Relaxed structures from a DFT study of C on Si's site next to Ti on Si's site in Si3N4 (P63/m)

They can include metastable forms and reference structures, such as a clean host or a free molecule. Learned potentials proposed many of the starting structures, and made any amorphous part.

A periodic cell (CN96Si70Ti), relaxed in DD-r2SCAN (24.8% exact exchange):
168
Lattice="0 -13.1054 0 11.3496 -6.5527 0 -3.7832 6.5527 11.5686" pbc="T T T"
N 8.575 -15.281 0.722
Si 5.373 -14.616 0.721
Si 9.956 -14.24 0.721
N 5.169 -12.9 0.72
N 1.366 -11.136 0.726
N 8.928 -11.147 0.703
Si 7.353 -10.452 0.713
Si -0.213 -10.43 0.722
N -0.01 -8.719 0.735
N 4.801 -8.726 0.739
N 7.58 -8.749 0.737
Si 1.58 -8.059 0.744
Si 9.161 -8.066 0.669
N 1.394 -6.344 0.734
N 8.966 -6.349 0.713
Si 3.582 -3.909 0.74
N 1.05 -2.178 0.706
N 3.8 -2.198 0.726
Si 2.432 -1.151 0.72
Si 6.198 -7.732 0.813
N 5.143 -4.664 0.764
N 10.024 -8.554 2.044
Si 0.241 -2.669 2.148
N 10.329 -17.476 2.164
Si 7.759 -15.796 2.162
N 6.198 -15.063 2.167
N 2.39 -13.299 2.169
N 9.896 -13.281 2.175
Si 5.133 -11.955 2.165
Si 2.195 -11.577 2.177
Si 9.742 -11.549 2.168
N 3.78 -10.891 2.196
N 6.531 -10.947 2.153
Si 4.012 -9.176 2.192
N 2.417 -8.504 2.187
Si 1.365 -5.405 2.178
Si 8.942 -5.395 2.16
Si 5.963 -5.126 2.223
N -0.006 -4.371 2.18
N 2.753 -4.38 2.177
N 7.535 -4.404 2.16
N 6.111 -6.875 2.351
N 8.573 -15.305 3.608
Si 5.362 -14.616 3.609
Si 9.946 -14.249 3.607
N 5.168 -12.898 3.612
N 1.353 -11.141 3.624
N 8.903 -10.969 3.61
Si -0.225 -10.434 3.62
Si 7.236 -10.374 3.612
N -0.017 -8.722 3.617
N 4.85 -8.606 3.621
N 7.25 -8.635 3.616
Si 1.572 -8.06 3.623
Ti 9.086 -8.144 3.619
C 6.088 -7.739 3.619
N 1.39 -6.347 3.62
N 8.986 -6.286 3.619
N 5.126 -4.595 3.617
Si 3.559 -3.883 3.619
N 1.004 -2.152 3.622
N 3.776 -2.178 3.617
Si 2.406 -1.135 3.624
N 6.111 -6.876 4.888
N 3.779 -10.89 5.04
N -1.454 -6.728 5.038
Si 5.963 -5.127 5.011
N 6.198 -1.958 5.049
Si 5.133 -11.954 5.059
Si 2.196 -11.577 5.071
N 6.53 -10.946 5.07
Si 4.012 -9.175 5.051
N 2.416 -8.505 5.06
Si 1.365 -5.405 5.062
Si 8.942 -5.395 5.078
Si -1.608 -4.996 5.052
N -0.005 -4.371 5.059
N 2.753 -4.38 5.06
N 7.535 -4.404 5.068
Si 0.242 -2.669 5.096
Si 7.759 -2.691 5.054
N 2.391 -0.194 5.081
N -1.02 2.181 5.077
N -1.325 -2.002 5.195
Si 6.196 -7.732 6.427
N 8.577 -15.283 6.491
N 5.168 -12.899 6.502
N 1.366 -11.139 6.525
N 8.928 -11.144 6.514
Si 7.352 -10.45 6.509
Si -0.212 -10.432 6.52
N -0.009 -8.721 6.498
N 4.798 -8.725 6.504
N 7.579 -8.747 6.497
Si 1.58 -8.06 6.506
Si -1.393 -7.688 6.488
N 1.396 -6.345 6.507
N 8.966 -6.348 6.524
N 5.143 -4.665 6.47
Si 3.582 -3.91 6.497
N 1.051 -2.176 6.539
N 3.801 -2.198 6.508
Si 5.373 -1.51 6.493
Si 2.433 -1.15 6.532
Si 9.161 -8.066 6.568
Si 5.152 -11.953 7.949
N 3.779 -10.919 7.95
Si 3.99 -9.214 7.947
N 2.413 -8.511 7.95
N -1.407 -6.756 7.944
N 6.181 -6.777 7.894
Si 5.987 -5.063 7.924
N 2.775 -4.393 7.947
Si 7.779 -2.665 7.944
N 6.205 -1.957 7.933
N 6.55 -10.94 7.954
Si 1.374 -5.4 7.952
Si -1.582 -5.039 7.955
N 0.001 -4.363 7.959
N 7.563 -4.37 7.951
Si 0.221 -2.655 7.978
N -1.356 -1.952 8.007
N 2.395 -0.209 7.987
Si -2.409 1.152 7.967
Si 2.198 1.507 7.973
N -1.011 2.167 7.967
Si 7.359 -10.445 9.399
N 0.005 -8.74 9.399
N 4.797 -8.716 9.389
N 7.571 -8.737 9.4
Si 1.585 -8.063 9.397
Si -1.369 -7.703 9.391
Si 6.196 -7.704 9.368
N 1.397 -6.347 9.396
N -2.415 -4.596 9.402
N 5.156 -4.608 9.374
Si 3.581 -3.899 9.39
N 1.022 -2.164 9.429
N 3.793 -2.19 9.404
Si -2.198 -1.506 9.434
Si 5.372 -1.508 9.372
Si 2.421 -1.153 9.445
N -2.387 0.21 9.416
N 5.182 0.208 9.392
N 1.37 1.943 9.427
Si -0.204 2.656 9.414
N -2.761 4.383 9.386
Si 5.157 -11.954 10.84
N 3.78 -10.922 10.844
N 6.552 -10.934 10.844
Si 3.994 -9.215 10.838
N 2.419 -8.51 10.842
N -1.393 -6.759 10.841
N 6.158 -6.76 10.826
Si 1.37 -5.403 10.841
Si -1.585 -5.042 10.849
Si 5.984 -5.043 10.829
N 2.77 -4.393 10.836
N 7.566 -4.364 10.849
Si 7.786 -2.658 10.835
N 6.211 -1.953 10.801
N -0.003 -4.367 10.855
Si 0.209 -2.66 10.866
N -1.368 -1.956 10.875
N 2.403 -0.224 10.916
Si -2.41 1.155 10.858
Si 2.204 1.49 10.878
N -1.008 2.161 10.859

A periodic cell (CN96Si70Ti, charge -1, net moment 1 μB), relaxed in DD-r2SCAN (24.8% exact exchange):
168
Lattice="0 -13.1054 0 11.3496 -6.5527 0 -3.7832 6.5527 11.5686" pbc="T T T"
N 8.578 -15.223 0.736
Si 5.375 -14.598 0.735
Si 10.009 -14.27 0.734
Si 2.444 -14.239 0.715
N 5.175 -12.888 0.731
N 8.959 -11.336 0.729
N 1.387 -11.131 0.716
Si -0.207 -10.46 0.719
Si 7.437 -10.539 0.728
N 8.002 -8.931 0.721
N 0.024 -8.753 0.721
N 4.852 -8.719 0.714
C 9.299 -8.638 0.72
Si 1.613 -8.083 0.711
Ti 6.625 -7.502 0.717
N 1.43 -6.359 0.715
N 8.717 -6.298 0.721
N 5.168 -4.576 0.722
Si 3.594 -3.891 0.719
N 1.082 -2.193 0.716
N 3.801 -2.178 0.724
N 9.963 -8.595 1.953
Si 4.05 -9.182 2.125
Si 8.885 -5.395 2.111
Si 0.248 -2.693 2.118
N 10.33 -17.505 2.153
Si 7.777 -15.721 2.188
N 6.196 -15.027 2.19
N 2.386 -13.293 2.15
N 10.012 -13.349 2.199
Si 5.16 -11.947 2.178
Si 9.795 -11.653 2.182
Si 2.223 -11.568 2.159
N 6.58 -10.962 2.163
N 3.802 -10.907 2.183
N 2.435 -8.517 2.165
Si 1.404 -5.423 2.165
Si 5.988 -4.981 2.214
N 0.019 -4.39 2.16
N 2.779 -4.38 2.172
N 7.557 -4.292 2.218
N 6.178 -6.634 2.382
Si 9.114 -8.065 3.493
N 8.578 -15.244 3.645
Si 5.354 -14.612 3.641
Si 10 -14.276 3.642
N 5.183 -12.896 3.631
N 8.943 -11.156 3.605
N 1.374 -11.145 3.6
Si -0.211 -10.463 3.593
Si 7.359 -10.448 3.609
N 0.016 -8.758 3.626
N 4.797 -8.727 3.636
N 7.544 -8.735 3.574
Si 1.602 -8.082 3.608
N 1.419 -6.358 3.617
N 8.998 -6.356 3.568
Si 3.565 -3.87 3.629
N 3.757 -2.163 3.617
N 0.973 -2.141 3.57
Si 2.388 -1.131 3.586
Si 6.163 -7.677 3.668
N 5.146 -4.509 3.661
Si 2.197 -11.59 5.048
Si 8.947 -5.42 5.024
N -0.003 -4.375 5.039
Si 0.182 -2.664 5.02
N -1.399 -1.975 4.969
N 2.36 -0.203 5.029
N -1.015 2.16 5.044
Si 5.159 -11.962 5.079
N 3.783 -10.932 5.078
N 6.558 -10.947 5.06
Si 3.993 -9.223 5.066
N 2.415 -8.521 5.069
N -1.391 -6.762 5.078
N 6.145 -6.754 5.125
Si 1.374 -5.409 5.061
Si -1.585 -5.048 5.06
Si 5.978 -5.036 5.077
N 2.757 -4.378 5.071
N 7.572 -4.379 5.068
Si 7.766 -2.666 5.076
N 6.185 -1.964 5.097
N 8.556 -15.265 6.533
N 5.194 -12.909 6.53
N 1.364 -11.133 6.486
N 8.933 -11.145 6.502
Si 7.352 -10.45 6.511
Si -0.215 -10.444 6.49
N -0.01 -8.735 6.511
N 4.791 -8.733 6.525
N 7.557 -8.744 6.492
Si 1.581 -8.069 6.51
Si 9.142 -8.075 6.451
Si -1.387 -7.705 6.522
Si 6.18 -7.71 6.535
N 8.979 -6.357 6.479
N 1.404 -6.349 6.51
N 5.149 -4.585 6.531
Si 3.57 -3.892 6.519
N 0.99 -2.172 6.462
N 3.768 -2.184 6.516
Si 2.386 -1.154 6.462
Si 5.356 -1.519 6.558
N -0.001 -4.375 7.931
Si 0.203 -2.665 7.928
N -1.376 -1.972 7.905
N 2.356 -0.202 7.876
Si -2.407 1.139 7.931
Si 2.192 1.516 7.936
N -1.029 2.176 7.935
Si 5.163 -11.975 7.986
N 6.556 -10.952 7.959
N 3.786 -10.937 7.963
Si 3.987 -9.225 7.969
N 2.409 -8.512 7.961
N -1.421 -6.755 7.959
N 6.18 -6.761 7.972
Si 1.375 -5.403 7.957
Si -1.585 -5.037 7.951
Si 5.983 -5.047 7.967
N 2.773 -4.388 7.968
N 7.566 -4.374 7.961
Si 7.75 -2.663 7.979
N 6.167 -1.975 8.038
Si 2.378 -1.123 9.334
Si 7.355 -10.466 9.412
N 7.582 -8.76 9.383
N -0.026 -8.714 9.4
N 4.799 -8.696 9.399
Si 1.571 -8.057 9.404
Si -1.394 -7.682 9.41
Si 6.218 -7.725 9.399
N 1.398 -6.34 9.402
N -2.408 -4.594 9.398
N 5.161 -4.601 9.422
Si 3.577 -3.893 9.418
N 1.009 -2.171 9.359
N 3.76 -2.181 9.438
Si -2.183 -1.531 9.377
N -2.362 0.193 9.378
N 5.216 0.196 9.443
N 1.36 2.043 9.352
Si -0.22 2.684 9.378
N -2.81 4.414 9.429
Si 5.331 -1.513 9.516
N 2.394 -0.08 10.621
N 3.772 -10.845 10.805
N 6.231 -6.796 10.839
N -1.398 -6.74 10.848
Si 6.013 -5.1 10.844
Si -1.56 -5.015 10.842
N 0.018 -4.354 10.827
N 7.586 -4.39 10.844
N -1.35 -1.965 10.823
Si -2.379 1.129 10.833
Si 2.203 1.572 10.798
N -1.005 2.173 10.835
N 6.547 -10.954 10.853
Si 3.994 -9.17 10.852
N 2.414 -8.473 10.852
Si 1.376 -5.392 10.853
N 2.797 -4.408 10.863
Si 0.265 -2.628 10.872
Si 5.101 1.157 10.9
Si -3.535 3.86 10.883
N 6.179 -2.043 11.055

A periodic cell (CN96Si70Ti, charge +1, net moment 1 μB), relaxed in r2SCAN:
168
Lattice="0 -13.173 0 11.4081 -6.5865 0 -3.8027 6.5865 11.6245" pbc="T T T"
N 8.624 -15.351 0.733
Si 5.392 -14.682 0.736
Si 10.036 -14.343 0.713
N 5.195 -12.957 0.739
N 8.999 -11.27 0.728
N 1.388 -11.189 0.729
Si 7.429 -10.558 0.745
Si -0.207 -10.509 0.723
N 0.005 -8.797 0.714
N 4.773 -8.773 0.724
Si 1.589 -8.108 0.723
Si 9.247 -8.111 0.74
N 1.418 -6.384 0.732
N 8.913 -6.395 0.738
Si 3.588 -3.921 0.74
N 1.043 -2.19 0.726
N 3.811 -2.203 0.736
Si 2.431 -1.153 0.727
N 7.698 -8.859 0.839
N 5.177 -4.667 0.765
Ti 6.249 -7.646 0.86
N 10.383 -17.599 2.172
Si 7.81 -15.846 2.183
N 6.228 -15.139 2.187
N 2.398 -13.354 2.172
N 10.029 -13.412 2.173
Si 5.183 -12.011 2.192
Si 9.842 -11.696 2.181
Si 2.22 -11.629 2.184
N 6.596 -11.015 2.187
N 3.823 -10.932 2.233
Si 4.003 -9.217 2.191
N 2.423 -8.54 2.194
N 10.101 -8.509 2.181
Si 1.386 -5.438 2.188
Si 8.973 -5.431 2.193
N 0.009 -4.398 2.184
N 2.781 -4.406 2.197
N 7.581 -4.404 2.199
Si 0.243 -2.685 2.182
Si 5.965 -4.99 2.284
N 5.878 -6.747 2.58
N 8.619 -15.367 3.638
Si 5.388 -14.685 3.641
Si 10.022 -14.344 3.636
N 5.205 -12.961 3.638
N 8.991 -11.302 3.628
N 1.375 -11.191 3.632
Si 7.437 -10.552 3.626
Si -0.217 -10.509 3.632
N 7.699 -8.854 3.608
N -0.006 -8.796 3.635
Si 1.571 -8.103 3.645
Si 9.239 -8.092 3.628
N 1.409 -6.381 3.646
N 9.006 -6.377 3.636
N 1.041 -2.183 3.637
N 3.783 -2.148 3.639
Si 2.41 -1.117 3.632
N 4.816 -8.545 3.687
C 5.567 -7.381 3.741
N 5.151 -4.455 3.687
Si 3.537 -3.846 3.656
N 5.923 -6.813 4.96
Si 5.183 -12.009 5.082
Si 2.208 -11.632 5.087
N 6.587 -10.996 5.071
N 3.81 -10.945 5.06
Si 3.989 -9.238 5.126
N 2.413 -8.548 5.098
N -1.401 -6.813 5.094
Si 1.373 -5.431 5.098
Si 8.982 -5.432 5.085
Si -1.586 -5.093 5.088
Si 5.972 -5.01 5.084
N -0.006 -4.393 5.089
N 2.762 -4.394 5.103
N 7.583 -4.412 5.091
Si 0.221 -2.68 5.086
Si 7.805 -2.68 5.093
N 6.229 -1.96 5.094
N -1.348 -1.946 5.087
N 2.387 -0.18 5.087
N -1.025 2.171 5.088
N 7.586 -8.761 6.415
N 8.618 -15.363 6.542
N 5.201 -12.955 6.535
N 1.376 -11.189 6.54
N 8.977 -11.197 6.532
Si -0.215 -10.5 6.542
Si 7.393 -10.499 6.516
N -0.007 -8.786 6.549
Si 9.196 -8.093 6.519
Si -1.389 -7.752 6.546
Si 6.167 -7.762 6.475
N 8.982 -6.376 6.535
N 5.162 -4.614 6.549
N 1.022 -2.177 6.537
N 3.799 -2.185 6.545
Si 5.39 -1.508 6.544
Si 2.415 -1.145 6.531
N 4.799 -8.782 6.561
Si 1.576 -8.101 6.556
N 1.406 -6.377 6.552
Si 3.575 -3.899 6.555
N 6.19 -6.803 7.931
Si 5.179 -12.01 7.989
N 3.793 -10.979 7.998
N 6.583 -10.984 7.977
Si 3.991 -9.267 8.016
N 2.417 -8.552 8.004
N -1.421 -6.791 7.991
Si 1.376 -5.425 8.003
Si -1.597 -5.066 7.989
Si 6.009 -5.073 7.989
N -0.007 -4.387 7.994
N 2.778 -4.402 8.009
N 7.594 -4.392 7.995
Si 0.203 -2.67 7.983
Si 7.807 -2.675 7.997
N -1.391 -1.97 7.975
N 6.226 -1.961 7.997
N 2.384 -0.203 7.978
Si -2.432 1.158 7.994
Si 2.2 1.52 7.996
N -1.024 2.17 7.993
Si 7.392 -10.51 9.439
N 4.816 -8.755 9.446
N 7.6 -8.792 9.404
Si -1.39 -7.736 9.445
Si 6.224 -7.748 9.409
N -2.431 -4.62 9.445
N 5.178 -4.633 9.447
N 1.01 -2.17 9.438
Si -2.22 -1.518 9.432
Si 2.42 -1.154 9.428
N -2.403 0.204 9.443
N 5.206 0.214 9.444
N 1.369 2.003 9.445
Si -0.222 2.685 9.446
N -2.783 4.404 9.444
N -0.01 -8.774 9.452
Si 1.581 -8.099 9.456
N 1.406 -6.375 9.455
Si 3.598 -3.915 9.459
N 3.806 -2.195 9.477
Si 5.397 -1.51 9.452
N 2.41 -0.155 10.824
Si 5.161 -12.013 10.897
N 3.799 -10.953 10.907
N 6.586 -11.019 10.9
Si 4.011 -9.241 10.904
N 2.423 -8.547 10.908
N -1.412 -6.792 10.9
N 6.214 -6.813 10.873
Si 1.382 -5.426 10.906
Si -1.593 -5.07 10.898
Si 6.028 -5.092 10.892
N -0.001 -4.392 10.901
N 2.792 -4.412 10.915
N 7.61 -4.396 10.899
Si 0.189 -2.678 10.878
Si 7.83 -2.682 10.9
N -1.387 -1.969 10.888
N 6.251 -1.952 10.901
Si -2.417 1.15 10.901
Si 2.21 1.553 10.891
N -1.012 2.169 10.905

A periodic cell (CN96Si70Ti), relaxed in r2SCAN:
168
Lattice="0 -13.173 0 11.4081 -6.5865 0 -3.8027 6.5865 11.6245" pbc="T T T"
N 8.619 -15.358 0.726
Si 5.401 -14.691 0.725
Si 10.007 -14.313 0.724
N 5.196 -12.967 0.723
N 1.372 -11.194 0.729
N 8.974 -11.204 0.707
Si -0.214 -10.485 0.726
Si 7.391 -10.506 0.717
N -0.01 -8.764 0.738
N 4.825 -8.77 0.743
N 7.618 -8.794 0.741
Si 1.587 -8.1 0.747
Si 9.208 -8.108 0.672
N 1.402 -6.377 0.738
N 9.013 -6.382 0.717
Si 3.6 -3.929 0.743
N 1.057 -2.189 0.708
N 3.82 -2.209 0.729
Si 2.444 -1.156 0.723
Si 6.229 -7.771 0.816
N 5.169 -4.686 0.767
N 10.078 -8.6 2.049
N 10.382 -17.568 2.174
Si 7.799 -15.876 2.172
N 6.23 -15.14 2.177
N 2.401 -13.368 2.179
N 9.946 -13.349 2.186
Si 5.16 -12.017 2.175
Si 2.206 -11.637 2.188
Si 9.793 -11.609 2.178
N 6.565 -11.004 2.163
N 3.799 -10.948 2.206
Si 4.032 -9.224 2.202
N 2.429 -8.549 2.197
Si 1.372 -5.433 2.189
Si 8.987 -5.423 2.17
Si 5.994 -5.151 2.233
N -0.005 -4.394 2.19
N 2.767 -4.403 2.188
N 7.574 -4.426 2.169
Si 0.243 -2.684 2.157
N 6.143 -6.907 2.358
N 8.617 -15.383 3.625
Si 5.39 -14.691 3.626
Si 9.997 -14.322 3.624
N 5.195 -12.965 3.629
N 1.359 -11.199 3.641
N 8.949 -11.026 3.628
Si -0.227 -10.489 3.638
Si 7.275 -10.428 3.629
N -0.017 -8.768 3.634
N 4.872 -8.652 3.638
N 7.285 -8.679 3.634
Ti 9.138 -8.189 3.637
Si 1.58 -8.102 3.641
C 6.122 -7.781 3.637
N 1.398 -6.381 3.638
N 9.031 -6.318 3.636
N 5.152 -4.618 3.635
Si 3.578 -3.903 3.636
N 1.009 -2.162 3.639
N 3.795 -2.189 3.635
Si 2.418 -1.141 3.641
N 6.142 -6.908 4.916
Si 5.994 -5.152 5.036
Si 5.16 -12.016 5.083
Si 2.206 -11.638 5.095
N 6.564 -11.003 5.095
N 3.798 -10.947 5.065
Si 4.031 -9.223 5.076
N 2.429 -8.549 5.085
N -1.462 -6.762 5.062
Si 1.373 -5.434 5.087
Si 8.987 -5.423 5.102
Si -1.615 -5.022 5.077
N -0.004 -4.394 5.083
N 2.767 -4.403 5.085
N 7.574 -4.426 5.094
Si 0.244 -2.683 5.121
Si 7.799 -2.704 5.079
N 6.231 -1.967 5.073
N 2.402 -0.195 5.105
N -1.025 2.19 5.102
N -1.329 -2.014 5.225
N 8.621 -15.361 6.523
N 5.195 -12.966 6.534
N 8.973 -11.201 6.546
Si 7.39 -10.504 6.54
N -0.01 -8.766 6.53
N 4.823 -8.769 6.536
N 7.618 -8.792 6.528
Si 1.588 -8.102 6.538
Si 6.228 -7.771 6.46
Si -1.4 -7.728 6.52
N 1.403 -6.379 6.539
N 5.169 -4.687 6.502
Si 3.6 -3.93 6.529
N 3.82 -2.209 6.54
Si 5.401 -1.517 6.524
N 1.373 -11.197 6.556
Si -0.213 -10.487 6.551
Si 9.208 -8.108 6.601
N 9.013 -6.382 6.556
N 1.057 -2.187 6.572
Si 2.445 -1.156 6.564
N 6.212 -6.811 7.934
Si 5.178 -12.015 7.988
N 3.798 -10.975 7.988
N 6.584 -10.997 7.993
Si 4.01 -9.261 7.986
N 2.426 -8.555 7.988
N -1.415 -6.791 7.982
Si 1.382 -5.428 7.99
Si -1.591 -5.065 7.993
Si 6.018 -5.089 7.963
N 0.001 -4.386 7.997
N 2.79 -4.416 7.986
N 7.603 -4.393 7.99
Si 0.222 -2.668 8.017
Si 7.819 -2.678 7.982
N -1.363 -1.962 8.047
N 6.237 -1.967 7.971
N 2.406 -0.209 8.025
Si -2.421 1.158 8.006
Si 2.209 1.515 8.011
N -1.016 2.178 8.005
Si 7.397 -10.499 9.444
N 0.005 -8.785 9.445
N 4.822 -8.761 9.434
N 7.61 -8.782 9.446
Si 1.593 -8.104 9.443
Si -1.377 -7.743 9.436
Si 6.227 -7.743 9.414
N 1.405 -6.38 9.442
N -2.428 -4.619 9.447
N 5.182 -4.632 9.42
Si 3.6 -3.919 9.436
N 3.812 -2.201 9.449
Si 5.399 -1.516 9.417
N 5.209 0.209 9.436
N -2.775 4.407 9.431
N 1.027 -2.174 9.474
Si -2.209 -1.513 9.48
Si 2.433 -1.159 9.49
N -2.399 0.211 9.462
N 1.376 1.953 9.473
Si -0.206 2.669 9.46
Si 5.183 -12.015 10.892
N 3.8 -10.978 10.896
N 6.586 -10.992 10.896
Si 4.015 -9.262 10.891
N 2.432 -8.554 10.895
N -1.4 -6.793 10.894
N 6.189 -6.794 10.878
Si 1.377 -5.431 10.894
Si -1.594 -5.068 10.902
Si 6.015 -5.069 10.881
N -0.003 -4.389 10.907
N 2.785 -4.416 10.888
N 7.605 -4.386 10.902
Si 0.21 -2.674 10.918
Si 7.826 -2.671 10.887
N -1.374 -1.966 10.927
N 6.243 -1.963 10.852
Si -2.422 1.161 10.911
Si 2.215 1.498 10.93
N -1.014 2.172 10.911
N 2.414 -0.224 10.967

A periodic cell (CN96Si70Ti, charge -1, net moment 1 μB), relaxed in r2SCAN:
168
Lattice="0 -13.173 0 11.4081 -6.5865 0 -3.8027 6.5865 11.6245" pbc="T T T"
N 8.622 -15.304 0.739
Si 5.404 -14.673 0.739
Si 2.456 -14.312 0.719
Si 10.059 -14.343 0.737
N 5.205 -12.955 0.734
N 9.001 -11.385 0.732
N 1.394 -11.188 0.72
Si 7.473 -10.579 0.732
Si -0.207 -10.514 0.722
N 8.036 -8.959 0.724
N 0.023 -8.798 0.725
N 4.874 -8.757 0.718
C 9.344 -8.659 0.723
Si 1.62 -8.124 0.715
Ti 6.647 -7.536 0.721
N 1.437 -6.391 0.718
N 8.771 -6.339 0.725
N 5.19 -4.603 0.725
Si 3.61 -3.91 0.723
N 1.087 -2.203 0.719
N 3.821 -2.189 0.727
N 10.015 -8.634 1.966
Si 4.07 -9.228 2.136
Si 8.934 -5.425 2.12
Si 0.247 -2.705 2.129
N 10.384 -17.597 2.163
Si 7.817 -15.806 2.198
N 6.229 -15.106 2.2
N 2.398 -13.361 2.161
N 10.06 -13.415 2.208
Si 5.188 -12.007 2.188
Si 9.843 -11.71 2.191
Si 2.235 -11.628 2.169
N 3.822 -10.963 2.192
N 6.613 -11.013 2.173
N 2.447 -8.56 2.176
Si 1.409 -5.449 2.176
Si 6.02 -5.013 2.219
N 0.017 -4.411 2.171
N 2.792 -4.403 2.183
N 7.597 -4.319 2.226
N 6.208 -6.674 2.394
Si 9.161 -8.107 3.513
N 5.213 -12.962 3.647
N 1.381 -11.202 3.618
N 8.988 -11.214 3.623
Si -0.211 -10.517 3.611
Si 7.397 -10.502 3.627
N 0.015 -8.802 3.643
N 7.584 -8.782 3.597
Si 1.609 -8.123 3.626
N 1.426 -6.391 3.635
N 9.044 -6.389 3.585
Si 3.585 -3.892 3.646
N 0.979 -2.152 3.588
N 3.778 -2.175 3.634
Si 2.401 -1.137 3.603
N 8.623 -15.324 3.661
Si 5.383 -14.688 3.657
Si 10.05 -14.349 3.658
N 4.821 -8.772 3.654
Si 6.196 -7.721 3.688
N 5.173 -4.537 3.676
Si 8.994 -5.449 5.049
Si 0.183 -2.678 5.045
N -1.405 -1.985 4.995
Si 5.185 -12.024 5.103
Si 2.208 -11.65 5.073
N 3.802 -10.988 5.102
N 6.592 -11.005 5.086
Si 4.013 -9.271 5.091
N 2.428 -8.565 5.094
N -1.399 -6.796 5.102
Si 1.381 -5.437 5.086
Si -1.593 -5.074 5.085
Si 6.009 -5.064 5.1
N -0.003 -4.397 5.064
N 2.772 -4.402 5.095
N 7.611 -4.403 5.092
Si 7.807 -2.681 5.1
N 6.219 -1.973 5.12
N 2.373 -0.204 5.053
N -1.02 2.17 5.069
N 6.177 -6.789 5.15
N 1.371 -11.191 6.519
N 8.979 -11.204 6.534
Si -0.215 -10.499 6.522
Si 7.39 -10.505 6.543
N -0.009 -8.781 6.542
N 7.596 -8.789 6.525
Si 1.589 -8.111 6.542
Si 9.189 -8.117 6.484
N 1.412 -6.383 6.542
N 9.026 -6.39 6.511
Si 3.589 -3.913 6.549
N 0.996 -2.183 6.494
N 3.788 -2.196 6.546
Si 2.399 -1.16 6.493
N 8.601 -15.344 6.564
N 5.221 -12.976 6.561
N 4.816 -8.778 6.557
Si -1.393 -7.745 6.553
Si 6.212 -7.75 6.568
N 5.176 -4.61 6.561
Si 5.384 -1.527 6.588
N -1.383 -1.982 7.945
N 2.369 -0.204 7.914
Si 5.19 -12.037 8.024
N 3.806 -10.994 8.002
N 6.589 -11.01 7.998
Si 4.008 -9.273 8.008
N 2.423 -8.556 7.999
N -1.428 -6.79 7.997
N 6.21 -6.796 8.011
Si 1.382 -5.431 7.996
Si -1.593 -5.064 7.989
Si 6.014 -5.074 8.005
N -0.001 -4.398 7.97
N 2.787 -4.412 8.005
N 7.606 -4.397 7.998
Si 0.203 -2.679 7.966
Si 7.791 -2.677 8.017
Si -2.419 1.145 7.97
Si 2.203 1.522 7.976
N -1.033 2.186 7.974
N 6.201 -1.985 8.074
N -0.024 -8.76 9.445
N 7.62 -8.805 9.43
N 4.824 -8.742 9.446
Si 6.248 -7.764 9.446
N 1.408 -6.373 9.449
N -2.421 -4.618 9.443
N 1.014 -2.182 9.405
Si -2.195 -1.538 9.422
Si 2.392 -1.134 9.377
N -2.375 0.194 9.424
N 1.367 2.049 9.4
Si -0.22 2.696 9.424
Si 7.394 -10.52 9.457
Si 1.58 -8.099 9.45
Si -1.401 -7.722 9.455
N 5.186 -4.625 9.467
Si 3.596 -3.914 9.462
N 3.781 -2.194 9.478
N 5.243 0.196 9.488
N -2.823 4.437 9.474
Si 5.359 -1.521 9.558
N 2.406 -0.087 10.672
N 6.582 -11.012 10.906
N 3.793 -10.906 10.86
Si 4.015 -9.221 10.905
N 2.428 -8.519 10.904
N -1.405 -6.774 10.9
N 6.259 -6.829 10.893
Si 1.385 -5.419 10.905
Si 6.041 -5.123 10.898
Si -1.568 -5.041 10.895
N 0.019 -4.375 10.881
N 2.811 -4.426 10.915
N 7.623 -4.411 10.896
Si 0.265 -2.64 10.925
N -1.357 -1.974 10.876
Si -2.393 1.136 10.885
Si 2.216 1.573 10.855
N -1.012 2.184 10.887
Si -3.555 3.882 10.935
Si 5.131 1.161 10.953
N 6.212 -2.048 11.104
